r2SCAN+rVV10 with HSE06 band edges run on Rh(111)/SrMoO4(001) finished: electron barrier = 1.31 eV
r2SCAN+rVV10 with HSE06 band edges run on Gd2BiO2(101)/AlGaN2(100) [wurtzite (11-20)] Schottky contact (remark: this method failed a lab check: a barrier's change between two metals on one substrate; 4f levels left out) finished: electron barrier = 1.21 eV, hole barrier = 3.18 eV